crystal	space group	functional	calculated band gap [eV]
La<sub>2</sub>CCl<sub>2</sub>	#164	HISS	1.39